Calculated properties

Q: What does RPBE on r²SCAN geometries give for Ga dissolved in purple gold (space group Fm-3m, cubic) (chemical-potential range limited by precipitation of the pure elements or by vacancies forming spontaneously, without other compounds as competing phases) (remark: the same calculation in r2SCAN missed its lab check)?
A: The equilibrium Ea for Al-vacancy-assisted diffusion from the ground-state site, Au-rich is 1.64 eV and the Q (V_Al mechanism, equilibrium, Al-rich, from the most stable site) is 2.42 eV.

Q: What does optB86b-vdW on r²SCAN geometries give for V dissolved in nickel monoaluminide (space group Pm-3m, cubic) (chemical-potential range limited by precipitation of the pure elements or by vacancies forming spontaneously, without other compounds as competing phases) (remark: the same calculation in r2SCAN missed its lab check)?
A: The equilibrium Ea for Al-vacancy-assisted diffusion from the ground-state site, Ni-rich is 2.88 eV and the Q (V_Al mechanism, equilibrium, Al-rich, from the most stable site) is 4.24 eV.